Crystal  Symmetry  Method  Result
La2Pt3AgGe4  P-4m2, tetragonal  r²SCAN  calculated bandgap 0.00 eV
InGeTaS5  P-1, triclinic  r²SCAN  Pugh's ratio B/G 1.41; longitudinal sound velocity vL 2.80 km s⁻¹; vt 1.69 km s⁻¹; average sound speed v_avg 1.87 km s⁻¹; Debye temp. 191 K; theoretical minimum κL 0.41 W m⁻¹ K⁻¹
LaNi2  C2/m, monoclinic  r²SCAN  C_abs/V of a small sphere in water (400–700 nm) 14 μm²/μm³; C_abs/V of a small sphere in water (700–1350 nm) 4.4 μm²/μm³
Y6WO12  R-3, rhombohedral  r²SCAN  electron occupation of the 4d subshell per yttrium atom 1.2; mean energy of the filled yttrium 4d states measured from the valence band edge -2.18 eV; electron occupation of the 5d subshell per tungsten atom 3.0; mean energy of the filled tungsten 5d states measured from the valence band edge -4.33 eV; electron occupation of the 2p subshell per oxygen atom 4.9; mean energy of the filled oxygen 2p states measured from the valence band edge -1.77 eV
CrSiS3  R-3  r²SCAN  Néel temperature 81 K; mean-field estimate of the ordering temperature 155 K; Curie–Weiss temperature -135 K; energy span of the magnon dispersion 29 meV; highest magnon speed 9.9 km s⁻¹; smallest spin wave velocity 4.4 km s⁻¹
Sc6IrAs2  P-62m  r²SCAN  μ0M 0.23 T; spin polarization P at the Fermi energy 36 %
Y2NiPt3In2  P3m1, trigonal  r²SCAN  Ni–In nearest-neighbor distance 2.69 angstrom; Pt–In nearest-neighbor distance 2.73 angstrom; Ni–Pt nearest-neighbor distance 2.76 angstrom; Y–Pt nearest-neighbor distance 2.92 angstrom; Y–Ni nearest-neighbor distance 2.94 angstrom
CaAl4O7  C2/c, monoclinic  r²SCAN  elastic stiffness C11 188 GPa; elastic stiffness C12 80.3 GPa; elastic stiffness C13 88.6 GPa; elastic stiffness C22 212 GPa; elastic stiffness C23 78.9 GPa; elastic stiffness C33 215 GPa
NpH2Cl8  C2/m, monoclinic  r²SCAN+rVV10  electron effective mass along b 12 m_e; electron effective mass in a direction tilted 2 degrees from the a axis 18 m_e
CrPuO3  Pnma, orthorhombic  r²SCAN+U  magnetic moment per atom 1.00 μB per atom
SrNiHfS3  P2_1/m, monoclinic  r²SCAN  Ni–S nearest-neighbor distance 2.24 angstrom; Hf–S nearest-neighbor distance 2.44 angstrom; Sr–S nearest-neighbor distance 2.97 angstrom
RbCdGaF6  Imma, orthorhombic  r²SCAN  enthalpy of formation -2.83 eV/atom